First-principles data

KTl2UBr6 (R3) | r²SCAN+U | mean Bader charge (K): 0.86 e | mean Bader charge (Tl): 0.72 e | mean Bader charge (U): 2.03 e | mean Bader charge (Br): -0.72 e
Ca2LaNbO6 (P21/c) | r2SCAN | mean Bader charge (Ca): 1.59 e | mean Bader charge (La): 2.12 e | mean Bader charge (Nb): 2.87 e | mean Bader charge (O): -1.36 e
Ge4Pt3Y2Zn (P-4m2) | r2SCAN | mean Bader charge (Y): 1.80 e | mean Bader charge (Pt): -1.37 e | mean Bader charge (Zn): 0.25 e | mean Bader charge (Ge): 0.06 e
LiO5SiTa (P21/c) | r2SCAN | mean Bader charge (Li): 0.91 e | mean Bader charge (Ta): 3.12 e | mean Bader charge (Si): 3.33 e | mean Bader charge (O): -1.47 e
Br4LiMnRb (P21/m) | r²SCAN+U+rVV10 | mean Bader charge (Rb): 0.86 e | mean Bader charge (Li): 0.90 e | mean Bader charge (Mn): 1.30 e | mean Bader charge (Br): -0.77 e
Sc3Ag (Imma) | r2SCAN | mean Bader charge (Ag): -2.83 e
Ag4Al2LaMg (R-3m) | r2SCAN | mean Bader charge (La): 1.53 e | mean Bader charge (Mg): 1.58 e | mean Bader charge (Ag): -1.17 e | mean Bader charge (Al): 0.78 e
AcBaFeO4 (I4mm) | r²SCAN+U | mean Bader charge (Ba): 1.52 e | mean Bader charge (Fe): 1.85 e | mean Bader charge (Ac): 2.24 e | mean Bader charge (O): -1.40 e